Simulation summary

(N₂)_i in low-density a-InGaZnO₄ (ρ = 5.24 g cm⁻³), n-type limit with E_F at the CBM, vs. N₂ gas; DFT (r2SCAN) (remark: a learned potential made the glass; not checked against measurements; without dispersion); s.d. of the q = 0 defect formation energy (DFE) among sites next to voids: 0.11 eV